First-principles data

Q: What does r²SCAN+rVV10 give for the Wulff shape of rock salt (Fm-3m) AlN (bare, built from the faces (100), (110)) (remark: not checked against measurements)?
A: The area share of the (100) faces is 100 % and the area share of the (110) faces is 0.0 %.